Simulation summary

We ran r2SCAN meta-GGA on the 99Ru Mössbauer parameters of cubic TiVRuSn (space group F-43m, No. 216) and found that its isomer shift against Ru metal (Ru) is -0.42 mm/s and its quadrupole coupling (Ru) is 0.00 mm/s. We ran r2SCAN meta-GGA on monoclinic La3Pt8Sn3 (space group C2/m, No. 12) and found that its states at the Fermi level per eV per atom of its element (La 5d) is 0.41, its states at the Fermi level per eV per atom of its element (La 4f) is 0.066, its states at the Fermi level per eV per atom of its element (Pt 5d) is 0.23, its states at the Fermi level per eV per atom of its element (Sn 5s) is 0.056 and its states at the Fermi level per eV per atom of its element (Sn 5p) is 0.39. When La2Cu2P3 (space group C2/m) is calculated with r2SCAN meta-GGA, the band centre from the Fermi level (filled shells, P 3p) is -3.21 eV. We ran r2SCAN meta-GGA on trigonal SrPtPuO6 (space group P-31c, No. 163) and found that its nearest neighbours (Pt–O) is 2.01 Å, its nearest neighbours (Pu–O) is 2.08 Å and its nearest neighbours (Sr–O) is 2.51 Å. When monoclinic Pt2AuGa4 (space group C2/m, No. 12) is calculated with r2SCAN meta-GGA, the states at the Fermi level per eV per atom of its element (Pt 5d) is 0.21, the states at the Fermi level per eV per atom of its element (Au 5d) is 0.080, the states at the Fermi level per eV per atom of its element (Ga 4s) is 0.073 and the states at the Fermi level per eV per atom of its element (Ga 4p) is 0.36. We ran r²SCAN+rVV10 on C10H28ClN5O11S (space group C2) and found that its mean Bader basin volume (C) is 7.1 Å³, its mean Bader basin volume (H) is 4.4 Å³, its mean Bader basin volume (O) is 16.3 Å³, its mean Bader basin volume (N) is 11.1 Å³, its mean Bader basin volume (S) is 3.6 Å³ and its mean Bader basin volume (Cl) is 35.9 Å³. When tetragonal PbHgF4 (space group I4/mcm, No. 140) is calculated with r²SCAN shifted to the HSE06 gap, the refractive index at 589 nm (across c) is 1.84 and the refractive index at 589 nm (along c) is 1.87. When tetragonal Pd7ZnAs2 (space group I4/mmm, No. 139) is calculated with r2SCAN meta-GGA, the reflectance (450 nm) is 54 %, the reflectance (550 nm) is 53 %, the reflectance (633 nm) is 60 % and the reflectance (650 nm) is 61 %. When ZrFe4Pd (space group F-43m) is calculated with r2SCAN meta-GGA, the nearest neighbours (Fe–Fe) is 2.45 Å, the nearest neighbours (Fe–Pd) is 2.87 Å and the nearest neighbours (Zr–Fe) is 2.87 Å. When the 193Ir Mössbauer spectrum of La6Ir3P (space group P21/m) is calculated with r2SCAN meta-GGA, the mean isomer shift against Ir metal is 3.54 mm/s. We ran r2SCAN meta-GGA on cubic La6Sn2C (space group Fm-3m, No. 225) and found that its magnetic moment is 0.0 μB per atom. We ran r²SCAN+rVV10 on BiCdO2F (space group P21/m) and found that its nearest neighbours (Bi–O) is 2.07 Å and its nearest neighbours (Cd–F) is 2.15 Å.